DFT results

| Formula | Space group | Case | Functional | Remark | Result |
|---|---|---|---|---|---|
| clean germanium (111) surface with a 2×2 array of adatoms | - | reaction SiH2Cl2(g) → SiHCl2* + H* (dissociative adsorption; SiHCl2 goes to the Ge rest atom and H to the Ge adatom) at an adatom and the nearest rest atom (bare Ge and bare Ge), 1.66 nm² cell | transition-state theory on HSE06-D3(BJ)//r2SCAN+rVV10 | r2SCAN+rVV10 missed its lab check on barriers | log10 of the gas-surface reaction rate in s⁻¹ per free site at a reactant gas pressure of 1 Torr and 300 °C -0.1; log10 of the gas-surface reaction rate in s⁻¹ per free site at a reactant gas pressure of 1 Torr and 400 °C 0.1; log10 of the gas-surface reaction rate in s⁻¹ per free site at a reactant gas pressure of 1 Torr and 500 °C 0.2; log10 of the surface reaction rate constant in s⁻¹, starting from the adsorbed state, at 300 °C 6.0; log10 of the surface reaction rate constant in s⁻¹, starting from the adsorbed state, at 400 °C 6.8; log10 of the surface reaction rate constant in s⁻¹, starting from the adsorbed state, at 500 °C 7.4 |
| gaseous Ta(tBu)Cl4 | - | name: (tert-butyl)tetrachlorotantalum | PBE0-D3(BJ)//ωB97X-D3(BJ) | not checked against measurements | vertical ionization energy 9.78 eV; adiabatic ionization potential 7.99 eV; vertical electron affinity (VEA) 1.87 eV; EA (adiabatic) 2.13 eV; negative-ion vertical detachment energy 2.40 eV |
| AlMe3 adsorbed on amorphous SiO2 with 4.1 OH per nm² | - | coverage 0.69 per nm², reacted: split into AlC2H6 (on O) and CH3 (on Si), 1 Al-C bond opened | RPBE-D3//r2SCAN+rVV10 | the same calculation in r2SCAN+rVV10 missed its lab check; one small patch, and a learned potential made the glass; counts from the monomer, though the vapour can be largely dimers; the surface is metastable, as it has a lower form; other products may be lower | E_ads for reactive adsorption from the gas phase (negative if exothermic) -2.10 eV |
| Mo(110), with half a layer of O in threefold hollows (2×1) | - | surface O atom (bonded to 3 Mo, and to Si of the adsorbate; 0.2 Å above the adsorbate-free surface's top heavy atom; one of 2 alike) beside reacted trisilylamine (split into H6NSi3 (on Mo and O) and 3 × H (on Mo)), coverage 0.89 per nm² | RPBE ΔSCF on r2SCAN+rVV10 geometries | its lab check passed, but had no case like this; other products may be lower | Fermi-referenced O 1s XPS binding energy calibrated to a single measured peak 531.60 eV |
| non-crystalline InGaZnO4 | - | O atom (neighbours Zn at 1.92 Å (which has 5 O), Zn at 2.00 Å (4 O), In at 2.09 Å (6 O), In at 2.51 Å (6 O); 2.52 Å from the defect) at interstitial H (charge 0; as H on metal; nearest metals Zn at 1.7 Å, In at 2.1 Å, In at 2.7 Å, In at 3.1 Å and Ga at 3.3 Å) | r²SCAN | a learned potential made the glass; the structure isn't a minimum in HSE06; this form is never the stable one in HSE06 | isotropic hyperfine interaction constant of the ¹⁷O nucleus -31.7 MHz; smallest-magnitude principal value of the ¹⁷O hyperfine tensor -14.6 MHz; principal value of A(¹⁷O) with the second-largest magnitude -14.7 MHz; oxygen-17 principal hyperfine parameter A of largest magnitude -65.9 MHz |
| 3C-SiC | F-43m | Ti on C's site, charge +2, Ti relaxed off the site, like an interstitial beside a vacancy, no free-carrier scattering, 1e20 defects/cm³ | HSE06 (partly with r2SCAN force constants) + T-matrix and Boltzmann transport | the same calculation in r2SCAN missed its lab check on dopants that give free carriers; the defect's scattering is probably a little low; may not be converged in the phonon mesh; from a small supercell, whose images affect the defect strongly | κ_lat at 300 K with the defect modeled as a pure force-constant perturbation 214 W m⁻¹ K⁻¹ |
| Si-I | - | nitrogen at a substitutional site next to sulfur at a substitutional site, charge +1, C3v symmetry, atom: the defect's N, with 3 Si as neighbours | r²SCAN | - | largest eigenvalue of the on-site force-constant matrix (all other atoms held fixed) 19.6 eV/Å²; intermediate principal value of the onsite force-constant tensor Φ_ii (all other atoms clamped) 19.2 eV/Å²; on-site force constant along the softest direction (all other atoms fixed) 6.29 eV/Å² |
| In-Ga-Zn oxide (amorphous, 1:1:2 metal atomic ratio) | - | O atom (of a hydroxyl; neighbours Ga at 1.95 Å (which has 4 O), Zn at 2.01 Å (4 O), In at 2.35 Å (5 O); H at 0.981 Å; 0.98 Å from the defect) at interstitial H (charge +1; as a hydroxyl; nearest metals Ga at 2.5 Å, Zn at 2.6 Å, Zn at 2.6 Å, Ga at 2.7 Å and In at 2.7 Å), 1 eV broadening, energy scale calibrated to ZnO's measured peak | r2SCAN with a full core hole | such values missed their lab check; a learned potential made the glass | O K-edge XANES onset energy at σ = 0.25 Mb 534.38 eV; center of gravity of the O K-edge absorption from 528 to 548 eV 539.50 eV; E_peak (O K-edge XAS, peak 1 of 2) 536.1 eV; photon energy of O K-edge absorption peak 2 of 2 539.0 eV |
| an isolated pair of neutral Ru and Ba atoms | - | lowest electronic state found | scalar-relativistic r2SCAN | - | energy of the next electron configuration found above the lowest at 0.7 Å separation 0.55 eV; energy of the next electron configuration found above the lowest at 0.8 Å separation 0.08 eV; energy of the next electron configuration found above the lowest at 0.9 Å separation 0.09 eV; energy of the next electron configuration found above the lowest at 2 Å separation 0.15 eV; energy of the next electron configuration found above the lowest at 2.2 Å separation 0.56 eV |
| wurtzite Al0.67Sc0.33N doped with 8.33% Ga on the cation sites | - | (0001) film at +2% biaxial strain, one quasi-random Al28Sc16Ga4N48 cell | PBEsol | not checked against measurements | piezoelectrically stiffened longitudinal sound velocity along the c axis 7.92 km s⁻¹ |
| SiH3 adsorbate on Ir(111) | - | - | rev-vdW-DF2 | some starts fell apart, so it may be short-lived | sum of net atomic Bader charges over the adsorbate 0.43 e; ΔΦ upon adsorption (1 adsorbate per 1.03 nm²) -0.03 eV; harmonic ν_max of the adsorbate 2111 1/cm |
| gas-phase reaction HfCl4(NH2Me) → HfCl4 + MeNH2 | - | - | ωB97M-V//PBE0-D3(BJ) | not checked against measurements | ΔH_diss(298 K) of the bond 109.3 kJ/mol; ΔG (298 K, 1 bar) 64 kJ/mol; ΔG (500 K, 1 bar) 33 kJ/mol; ΔG (700 K, 1 bar) 3 kJ/mol |
| SiMe3(NMe2) adsorbed on chlorinated rutile TiO2(110), with 2.6 terminal Cl and 2.6 bridging Cl per nm² | - | coverage 0.87 per nm², intact | RPBE-D3//r2SCAN+rVV10 | not checked against measurements; the gap nearly closes, so it's sensitive to the cell and method; depends on the slab's thickness | binding energy to the surface (negative if bound) -0.88 eV |
| CoSi2 | Fm-3m, no. 225 | fluorite-type structure, under a constant hydrostatic pressure of 4 GPa, in shear on (001) along [110], other stresses relaxed, stress and strain counted from the hydrostatic state | r²SCAN | the structure may change to another form before the highest stress; past the first instability in r2SCAN | enthalpy per atom relative to the unsheared state at a shear strain of 28% 258.4 meV atom⁻¹; enthalpy per atom relative to the unsheared state at a shear strain of 31.5% 330.6 meV atom⁻¹; enthalpy per atom relative to the unsheared state at a shear strain of 35% 409.5 meV atom⁻¹; enthalpy per atom relative to the unsheared state at a shear strain of 38.5% 491.9 meV atom⁻¹; enthalpy per atom relative to the unsheared state at a shear strain of 42% 572.9 meV atom⁻¹ |
| missing O atom near the interface of amorphous HfO2 with amorphous Al2O3 | - | 0.1 Å into the amorphous Al2O3 from interface 1, total charge 0, reaction: the O vacancy + H2 → 2 H on its cations | r2SCAN+rVV10 | one path at one site in one model; may include a change elsewhere in the stack; not checked against measurements | E_FS − E(site⁰) − E(H2, gas) -1.93 eV |
| gas-phase reaction Y(vinyl)3 → YH(vinyl)2 + C2H2 | - | - | r2SCAN-D4//PBE0-D3(BJ) | not checked against measurements | heat of reaction at 298 K (ΔH, negative if exothermic) 207.0 kJ/mol |
| reaction Ru(C6H6)(chd)* → Ru(cyclo[CCHCHCHCHCH])(chd)* + H* on Ru(0001) precovered with 10.1 H per nm² | - | 1.59 nm² cell, chd: 1,3-cyclohexadiene | rev-vdW-DF2 | this method missed its lab check on clean surfaces' barriers; the search may have missed a lower arrangement of the layer; any barrier to entering the layer is left out | transition-state energy relative to the gas-phase reactant -0.73 eV |
| hydroxylated m-ZrO2(-111) (4.5 bridging OH nm⁻²) | - | reaction O-H* + HfCl4 → O-HfCl3* + HCl (first ligand exchange), 1.33 nm² cell | HSE06-D3(BJ)//r2SCAN+rVV10 | r2SCAN+rVV10 missed its lab check on barriers; a more strongly bound state lies off this path | E_a from the adsorbed state 0.96 eV |
| O vacancy near the interface of Hf0.5Zr0.5O2/SiO2 on the Si(001) substrate | - | 2.6 Å into the amorphous SiO2 from interface 3, the second interface of SiO2 with Hf0.5Zr0.5O2, at a site bonded to 1 Hf + 1 Si | HISS | one site in one model; the same calculation in HSE06 missed its lab check | trap energy E_T − E_V for the +2/+1 transition, referenced to the Si valence band 0.48 eV; trap energy E_T − E_V for the +1/0 transition, referenced to the Si valence band 0.58 eV |
| gaseous Sn(SH)3 | - | name: tris(sulfanyl)tin | ωB97M-V//ωB97X-D3(BJ) | not checked against measurements | vertical ionization energy 8.09 eV; adiabatic ionization potential 7.19 eV; vertical electron affinity (VEA) 2.38 eV; EA (adiabatic) 3.14 eV; negative-ion vertical detachment energy 3.66 eV |
| monoclinic HfO2 | - | fluorine on the oxygen site next to an oxygen vacancy, charge -1, on the O site with 4 Hf at 2.14 to 2.25 Å and the O site with 3 Hf at 2.04 to 2.14 Å | r²SCAN | such values missed their lab check | O 1s BE(defective) − BE(pristine), initial state only, 2-atom mean for the lower-valued of 2 kinds of site at 3.9 Å from the defect centre -0.15 eV; O 1s BE shift vs. defect-free bulk in the initial-state approximation (single atom 3.9 Å from the defect centre, higher-valued of 2 environments at this distance) -0.05 eV; defect-induced change in the 1s binding energy of one oxygen atom 4.3 Å from the center of the defect (initial-state model, relative to the perfect crystal) -0.41 eV; defect-induced change in the 1s binding energy of one oxygen atom 4.5 Å from the center of the defect (initial-state model, relative to the perfect crystal) -0.08 eV |
| SiO2/4H-SiC stack with (0001) and (000-1) interfaces (model 4) | - | O atom (bonded to 2 Si at 1.61 Å with an angle of 148°; 4.0 Å into the amorphous SiO2 from the interface at the C face (000-1) of 4H-SiC) in a stack | HSE06 ΔSCF | atoms' shifts narrowly missed their lab check; one small model of the interface | O 1s binding energy shift relative to the average inside the amorphous SiO2 0.16 eV |
| one HF molecule on a substrate-free single-layer h-BN nanosheet with a triangular N-centered tetravacancy lined by 6 O atoms in place of the original rim atoms | - | - | transition-state theory on RPBE-D3(0) on r2SCAN+rVV10 geometries | not checked against measurements; rough, by a factor of ten or more; no tunnelling | per-pore rate of crossing the membrane barrier as log₁₀(r/s⁻¹), from the free gas at 25 °C and 1 bar -2.3; per-pore rate of crossing the membrane barrier as log₁₀(r/s⁻¹), from the free gas at 400 °C and 1 bar 2.0 |
| wurtzite ZnO | - | phosphorus on the oxygen site, charge -1, no free-carrier scattering, 1e20 defects/cm³ | r2SCAN + T-matrix and Boltzmann transport | this method missed its lab check on dopants that give free carriers; the change in the bonds probably reaches beyond the atoms calculated | average mass-only phonon-defect scattering rate at 1.5 THz 0.044 ns⁻¹; average mass-only phonon-defect scattering rate at 2 THz 0.15 ns⁻¹; average mass-only phonon-defect scattering rate at 3 THz 1.1 ns⁻¹; average mass-only phonon-defect scattering rate at 4 THz 0.86 ns⁻¹ |
| hydroxylated cubic bixbyite In2O3(111) (initial bridging OH density 3.4 nm⁻²) at an adsorbed HF coverage of 4.5 nm⁻² | - | 1.78 nm² cell | r2SCAN+rVV10 | a rebuilt layer, which a real surface needn't reach | surface-modification-induced change in vacuum level relative to the electrostatic potential at the slab center 1.23 eV |
| wurtzite AlN doped with Y (25% of all cation sites), with the dopants filling adjacent c-planes in sequence | - | stress-free, Al36Y12N48 cell | LDA | not checked against measurements | lattice parameter a 3.223 angstrom; unit-cell parameter c 5.257 angstrom |
| dissociative (e,2e) reaction of gas-phase AlHCl leading to neutral AlH and the Cl⁺ ion | - | - | ωB97M-V//ωB97X-D3(BJ) | not checked against measurements | thermochemical threshold at 0 K 16.51 eV |
| the gas-phase dissociative electron attachment e⁻ + Ru(allyl)I(CO) → RuI(CO)⁻ + allyl | - | - | ωB97M-V//ωB97X-D3(BJ) | not checked against measurements | thermochemical threshold at 0 K 0.58 eV |
| aqueous conversion of [Mn(C2H4O7P2)(H2O)4]²⁻ (octahedral, sextet, ligand bound by 2 phosphoryl O, protonated at alcohol O) to [Mn(C2H4O7P2)(H2O)3]²⁻ (trigonal bipyramidal, sextet, ligand bound by 2 phosphoryl O, protonated at alcohol O) | - | balanced by liquid water; ligand, in any protonation state: 1-hydroxyethane-1,1-diphosphonate | PBE0-D3(BJ)/SMD//B3LYP-D4 with no outer waters | not checked against measurements | standard-state Gibbs free energy change (25 °C) 4.4 kJ/mol |
| wurtzite-structure AlN containing 16.7 at.% magnesium and 16.7 at.% zirconium relative to total cations | - | (0001) film at +1% biaxial strain, one quasi-random Al32Mg8Zr8N48 cell, single domain | r²SCAN | not checked against measurements | elastic modulus C11 295 GPa; elastic modulus C12 129 GPa; elastic modulus C13 117 GPa; elastic modulus C33 210 GPa; elastic modulus C44 104 GPa |
| alpha-GeTe | - | titanium in an interstitial position | r2SCAN+rVV10 | the spin is unsure; a lower state may be missing | unpaired-spin count for q = +4 0.0; unpaired-spin count for q = +3 1; on-site magnetic moment of Ti in the +3 charge state, integrated over the PAW sphere 0.65 μ_B |
| reactant complex of the gas-phase reaction HN(CH3)2 + SiCl(OSiH3)3 → HCl + Si(OSiH3)3(N(CH3)2) | - | singlet; second reactant: a molecular model of a chloride; surface modeled: silica | ωB97X-D3(BJ) | - | hydrogen–nitrogen distance for the bond that the reaction cleaves 1.01 angstrom; H-N Mayer bond order (bond broken by the reaction) 0.95; silicon–chlorine distance for the bond that the reaction cleaves 2.05 angstrom; Si-Cl Mayer bond order (bond broken by the reaction) 1.12; H-Cl bond distance (bond that forms during the reaction) 2.85 angstrom; Mayer bond index of the H-Cl bond that the reaction creates 0.00 |